Simulation summary

trigonal HfLi2S3 (space group P-3m1) / r2SCAN+rVV10 / calculated E_g: 0.0 eV
Ta3GeC (space group Cmcm) / r2SCAN meta-GGA / average volume per atom: 15 Å³ per atom
BaCdSi (space group P-6m2) / DFT (PBEsol) / average volume per atom: 29 Å³ per atom
triclinic LuLaAg2S4 (space group P-1) / r2SCAN meta-GGA / G: 22 GPa / elastic modulus: 59 GPa
rhombohedral Cu4Pt4Pd3 (space group R-3m) / r2SCAN meta-GGA (remark: the magnetic order is undecided) / magnetic moment: 0.1 Bohr magnetons per atom
orthorhombic CoRbO2 (space group Ima2) / r2SCAN+rVV10 / crystal density: 4.57 g/cm³ / cohesive energy (E_coh): 4.33 eV per atom [lab value: CoRbO2 (orthorhombic, Pbca): density 4.46 g/cm³ (powder, directly measured, not X-ray density)]
rhombohedral NbSBr (space group R3m) / HSE06 hybrid DFT / calculated smallest direct gap: 1.14 eV
monoclinic FeNa2O3 (space group C2/m) / r2SCANh / electronic band gap (r2SCANh hybrid meta-GGA): 1.90 eV / difference between the direct and fundamental band gaps (r2SCANh): 0.14 eV
cubic PdP3 (space group Im-3), compare: mixture / RPBE / V_0 (RPBE): 17.73 Å³ per atom / energy of formation E_f at the RPBE level: -0.243 eV per atom
orthorhombic BiRhNi (space group Pnma) / r2SCAN meta-GGA / G: 17 GPa / elastic modulus: 50 GPa
CaZn2N2 (space group P-3m1) / HSE06 hybrid DFT / magnetic moment: 0.0 Bohr magnetons per atom
cubic ZnCaK2F6 (space group Fm-3m) / r2SCAN meta-GGA / formation enthalpy: -3.3 eV per atom
orthorhombic MnSe2H2 (space group Fdd2) / r2SCAN+rVV10 / average volume per atom: 20 Å³ per atom
cubic Ca3LiN (space group Pm-3m) / r2SCAN+rVV10 / magnetic moment: 0.0 Bohr magnetons per atom
monoclinic Mn3KAsTe2 (space group C2/m) / r2SCAN meta-GGA / crystal density: 4.32 g/cm³ / cohesive energy (E_coh): 3.27 eV per atom
Na2MgSnGe4 (space group I-42d) / r2SCAN meta-GGA / formation enthalpy: -0.1 eV per atom
tetragonal SnMnNi2 (space group P4/mmm) / r2SCAN meta-GGA / maximum local magnetic moment: 3.88 μB / spontaneous magnetization: 0.97 T / absolute spin polarisation at the Fermi level: 13 % / ferromagnetic stabilization energy relative to the lowest competing magnetic order: 10 meV per magnetic atom [lab value: SnMnNi2 (full Heusler, Fm-3m): saturation magnetisation 0.754 T (approximate value)]
Ba4Cu2S3 (space group P-3m1) / r2SCAN meta-GGA / average volume per atom: 30 Å³ per atom
ScAu2Al (space group Fm-3m) / DFT (PBE) / incompressibility: 116 GPa
rhombohedral TbNaSe2 (space group R-3m) / HSE06 hybrid DFT (remark: 4f levels left out) / calculated E_g: 2.6 eV
triclinic PBr2Cl (space group P-1) / r2SCAN+D4 / formation enthalpy: -0.5 eV per atom
trigonal SnLi2Te2 (space group P-3m1) / HSE06 hybrid DFT / calculated smallest direct gap: 1.15 eV
tetragonal PtCs2I4Cl2 (space group I4/mmm) / r2SCAN+rVV10 / ΔE vs. competing phases: 24 meV atom⁻¹
tetragonal PtK2I6 (space group P4/mnc) / r2SCAN+rVV10 / magnetic moment: 0.0 Bohr magnetons per atom
triclinic VBr3 (space group P-1) / r2SCAN+U / maximum spin polarization of the current over all directions: 0.0 % / maximum altermagnetic spin splitting: 0.00 eV / avg. altermagnetic splitting ΔE_avg: 0.000 eV
monoclinic In3BaLiN4 (space group Cm) / r2SCANh / calculated E_g: 1.4 eV
hexagonal SnTlSbSe3 (space group P63) / r2SCAN meta-GGA / calculated smallest direct gap: 0.98 eV
orthorhombic Zr3CaBa4O11 (space group Amm2) / r2SCAN meta-GGA / formation enthalpy: -3.4 eV per atom
monoclinic MnNaF4 (space group P21/c) / r2SCAN meta-GGA / formation enthalpy: -3.0 eV per atom
triclinic Au6SeS3 (space group P1) / r2SCAN+D4 / magnetic moment: 0.0 Bohr magnetons per atom
Mn2RhPd (space group Fm-3m) / r2SCAN meta-GGA / crystal density: 9.14 g/cm³ / ΔE vs. competing phases: 20 meV atom⁻¹ / cohesive energy (E_coh): 4.46 eV per atom / electronic density of states at the Fermi level N(E_F): 0.31 per eV per atom
rhombohedral W2MnO7 (space group R-3) / r2SCAN+U / formation enthalpy: -2.1 eV per atom